Formula, System, Functional, Remark, lg(k_des/s⁻¹) at T = 200 °C, lg(k_des/s⁻¹) at T = 300 °C, lg(k_des/s⁻¹) at T = 400 °C
Ti(CH3)2Cp2 adsorbed on Si-terminated C49-TiSi2(021) (axes a < c < b), -, detailed balance with unit sticking on rev-vdW-DF2, this method missed its lab check on binding energies, 5.5, 7.7, 9.2
MoF5 adsorbate on Mo(321), -, detailed balance with unit sticking on r2SCAN+rVV10//rev-vdW-DF2, "the same calculation in rev-vdW-DF2 missed its lab check on binding energies; some starts fell apart, so it may be short-lived", -36.4, -26.9, -20.2
(CH3)3CNH2 on tetragonal MoSi2(112) with Si termination, -, detailed balance with unit sticking on r2SCAN+rVV10//rev-vdW-DF2, the same calculation in rev-vdW-DF2 missed its lab check on binding energies, 2.2, 4.8, 6.5
Al(hfac)(CH3)2 adsorbed on Al-terminated θ-CuAl2(001), hfac: hexafluoroacetylacetonate, detailed balance with unit sticking on optB88-vdW//rev-vdW-DF2, the same calculation in rev-vdW-DF2 missed its lab check on binding energies, -8.8, -3.8, -0.2
CpH adsorbed on Mo/N-terminated β-Mo2N(001), -, detailed balance with unit sticking on r2SCAN+rVV10//rev-vdW-DF2, the same calculation in rev-vdW-DF2 missed its lab check on binding energies, -13.2, -7.6, -3.8
BH2N(CH3)2 adsorbate on W(110), -, detailed balance with unit sticking on RPBE//rev-vdW-DF2, the same calculation in rev-vdW-DF2 missed its lab check on binding energies, 1.5, 4.4, 6.4
CH2CHCHCH2 adsorbate on Ru(10-15), -, detailed balance with unit sticking on RPBE//rev-vdW-DF2, the same calculation in rev-vdW-DF2 missed its lab check on binding energies, -3.5, 0.2, 2.8
RuF5 on the Al-terminated (100) surface of RuAl, -, detailed balance with unit sticking on RPBE//rev-vdW-DF2, the same calculation in rev-vdW-DF2 missed its lab check on binding energies, -63.4, -49.1, -39.1
PH3 adsorbate on Rh(111), -, detailed balance with unit sticking on RPBE//rev-vdW-DF2, the same calculation in rev-vdW-DF2 missed its lab check on binding energies, 4.4, 6.2, 7.5
SiCl2I2 adsorbed on Ru/Si-terminated CsCl-type RuSi(110), -, detailed balance with unit sticking on r2SCAN+rVV10//rev-vdW-DF2, "the same calculation in rev-vdW-DF2 missed its lab check on binding energies; some starts fell apart, so it may be short-lived", 5.4, 7.4, 8.8
C2H4 adsorbed on Si-terminated IrSi(011) (axes b < a < c), -, detailed balance with unit sticking on RPBE//rev-vdW-DF2, the same calculation in rev-vdW-DF2 missed its lab check on binding energies, 12.7, 13.4, 13.9
SiHCl3 adsorbate on Co(0001), -, detailed balance with unit sticking on rev-vdW-DF2, "this method missed its lab check on binding energies; some starts fell apart, so it may be short-lived", 12.1, 12.6, 13.0
AlH2(CH3) adsorbate on the Al/Sc-terminated Al3Sc(111) facet, -, detailed balance with unit sticking on RPBE//rev-vdW-DF2, "the same calculation in rev-vdW-DF2 missed its lab check on binding energies; some starts fell apart, so it may be short-lived", 2.4, 4.9, 6.6
CH2CHCHCO adsorbate on Ir(211), -, detailed balance with unit sticking on rev-vdW-DF2, this method missed its lab check on binding energies, -18.6, -12.1, -7.6
CH3CCH adsorbed on Si-terminated CoSi2(111), -, detailed balance with unit sticking on RPBE//rev-vdW-DF2, the same calculation in rev-vdW-DF2 missed its lab check on binding energies, 2.7, 5.3, 7.1
SiHF3 adsorbed on Ni/Si-terminated NiSi(010) (axes b < a < c), -, detailed balance with unit sticking on rev-vdW-DF2, "this method missed its lab check on binding energies; some starts fell apart, so it may be short-lived", 12.0, 12.7, 13.1
SiCl4 adsorbed on Si/Ti-terminated Ti5Si3(0001), -, detailed balance with unit sticking on r2SCAN+rVV10//rev-vdW-DF2, "the same calculation in rev-vdW-DF2 missed its lab check on binding energies; run without spin, with rev-vdW-DF2's change with spin added; the program warned about an electronic state; some starts fell apart, so it may be short-lived", -7.9, -3.8, -0.9
adsorbed SiH3CH3 on Sc–Si-terminated ScSi(010) (lattice constants ordered c < a < b), -, detailed balance with unit sticking on RPBE//rev-vdW-DF2, the same calculation in rev-vdW-DF2 missed its lab check on binding energies, 11.0, 11.8, 12.4
Al(CH2CHCH2)(N(CH3)2)2* on Al/Co-terminated CoAl(110), -, detailed balance with unit sticking on optB88-vdW//rev-vdW-DF2, the same calculation in rev-vdW-DF2 missed its lab check on binding energies; the program warned about an electronic state, -13.0, -6.8, -2.5
SiClF3 adsorbed on Si-terminated PtSi(011) (axes b < a < c), -, detailed balance with unit sticking on rev-vdW-DF2, this method missed its lab check on binding energies, 13.4, 13.7, 13.8
CH3F adsorbed on N/Ti-terminated TiN(100), -, detailed balance with unit sticking on r2SCAN+rVV10//rev-vdW-DF2, the same calculation in rev-vdW-DF2 missed its lab check on binding energies, 10.3, 11.0, 11.5